{"formula": "perovskite superlattice with SrTiO3 and LaScO3 layered parallel to the (111) plane", "case": "1 and 1 cation planes in turn, stress-free, space group Pc, pseudocubic axes a ≤ b ≤ c", "xc": "r²SCAN+rVV10", "remark": "not checked against measurements; the cell is polar, so this may be a frozen ferroelectric's response; omits the quantum motion that keeps real SrTiO3 non-polar", "ionic polarization P_ion (nominal charges) [μC/cm²]": 2.6}
{"formula": "HfHCl2⁻ + H dissociation channel of electron attachment to an isolated HfH2Cl2 molecule", "xc": "CCSD(T)//ωB97X-D3(BJ)", "remark": "not checked against measurements", "0 K thermochemical limit for the reaction [eV]": 2.11}
{"formula": "bare monoclinic ZrO2(-111)", "case": "F atom (bonded to 2 Zr of the surface) of reacted NF3 (split into NO (with O from the slab, with no bond to the surface) and 3 × F (on Zr)), coverage 0.75 per nm²", "xc": "r²SCAN ΔSCF on r²SCAN+rVV10 geometries", "remark": "not checked against measurements; other products may be lower", "ΔEB(F 1s) relative to N-bonded F in NF3 gas [eV]": -4.71, "initial-state F 1s chemical shift referenced to N-bonded F in the free NF3 molecule [eV]": -2.68, "final-state component ΔE_final of the F 1s shift from F bonded to N in NF3 gas [eV]": -2.03}
{"formula": "amorphous 1:3:2 indium-gallium-zinc oxide", "case": "O atom (neighbours Zn at 1.85 Å (which has 4 O), Ga at 1.85 Å (4 O), Ga at 1.88 Å (4 O)), undefected host, quenched structure no. 4, broadening width 1 eV, energies corrected to reproduce the experimental peak in ZnO", "xc": "LAK with a full core hole on r²SCAN geometries", "remark": "not checked against measurements; a learned potential made the glass", "cross section at the 1st of 2 maxima in the O K-edge NEXAFS spectrum [Mb]": 1.10, "peak absorption cross section at the oxygen K edge (2nd peak out of 2) [Mb]": 0.43}
{"formula": "sodium on the boron site in freestanding monolayer h-BN", "xc": "rev-vdW-DF2", "equilibrium charge state at midgap [e]": 0.00}
{"formula": "B-Ta2O5", "sg": "C2/c", "case": "interstitial C", "xc": "DD-RSH-CAM", "remark": "a lower state may be missing; this method missed its lab check", "most positive stable charge state [e]": 4, "lower limit of the stable charge states [e]": -2}
{"formula": "diamond cubic Si", "sg": "Fd-3m", "case": "B–vacancy defect pair (B_{Si}–Vac_{Si}), at the lowest point of the migration energy curve", "xc": "r²SCAN", "remark": "a rival form or path lies close; this method missed its lab check", "lowest principal value of the force dipole tensor at defect charge q = 0 (positive when it dilates the crystal) [eV]": -23.9, "P2 (q = 0), elastic dipole tensor eigenvalue with P1 ≤ P2 ≤ P3 (positive for expansion) [eV]": -9.8, "P1 in the 0 charge state (elastic dipole principal values ordered P1 ≥ P2 ≥ P3, positive for dilatation of the crystal) [eV]": -5.1}
{"formula": "hydrogenated amorphous silicon carbon nitride (SiCN:H) with 39 at.% H (model composition Si36N22C28H54)", "case": "reaction Si-H + CH3OH → Si-OCH3 + H2 of one molecule with one Si-H bond, for a single site chosen for its low-energy transition state, bond length 1.5 Å, the Si under attack bound to 2 H, 1 N and 1 C and the departing H to 1 Si", "xc": "transition-state theory on r²SCAN+rVV10", "remark": "not checked against measurements; the glass is a bond-switching model; no tunnelling or back reaction", "pre-exponential factor including the ZPE term at 25 °C (log10 of the value in s⁻¹)": 12.7, "intrinsic rate constant at 400 °C with the molecule in place at the bond (log10 of the value in s⁻¹)": 0.5, "log10 of the reaction rate per bond in s⁻¹ at 400 °C, in equilibrium with the gas at 1 bar": -2.0, "pre-exponential factor including the ZPE term at 400 °C (log10 of the value in s⁻¹)": 11.5, "intrinsic rate constant at 900 °C with the molecule in place at the bond (log10 of the value in s⁻¹)": 4.9, "log10 of the reaction rate per bond in s⁻¹ at 900 °C, in equilibrium with the gas at 1 bar": 0.9}
{"formula": "cubic GaAs", "case": "Ru interstitial defect, ground-state structure at each charge state q", "xc": "DD-r²SCAN", "V_rel (q = 0) [Å3]": 9.6, "slope of the defect formation energy versus biaxial strain in the (001) plane (tensile positive) for charge state 0 [meV/%]": -51, "strain derivative of the defect formation energy under uniaxial tension along [110], charge state 0 [meV/%]": -25}
{"formula": "amorphous 2:2:1 indium-gallium-zinc oxide", "case": "O atom (bonded to 3 In and 1 Zn at 2.13 to 2.25 Å), sample 5, generated by quenching, no defect introduced", "xc": "HSE06 on r²SCAN geometries", "remark": "such values missed their lab check; a learned potential made the glass", "nuclear quadrupole coupling constant C_Q of ¹⁷O [MHz]": 3.00}
{"formula": "B-Lu co-doped wurtzite AlN with 16.7% B and 16.7% Lu on the cation sites", "case": "σ = 0, monodomain, single SQS configuration, Al32B8Lu8N48", "xc": "GGA-PBEsol", "remark": "not checked against measurements", "stiffness coefficient C11 [GPa]": 287, "stiffness coefficient C12 [GPa]": 130, "stiffness coefficient C13 [GPa]": 108, "stiffness coefficient C33 [GPa]": 237, "stiffness coefficient C44 [GPa]": 95}
{"formula": "P42/nmc-phase ZrO2 whose cation sites are 6.25% Al and whose O sites are 1.56% vacant, the vacancies compensating the dopant", "case": "εxx = εyy = +3% referred to the polar phase's (111) plane, this phase's own lowest-energy orientation, one SQS realization, Zr30Al2O63", "xc": "r²SCAN+rVV10", "remark": "the tetragonal cell is distorted, and is tetragonal only on average", "mean Born charge of aluminum [e]": 3.22, "mean Born charge of zirconium [e]": 5.31, "mean Born charge of oxygen [e]": -2.63}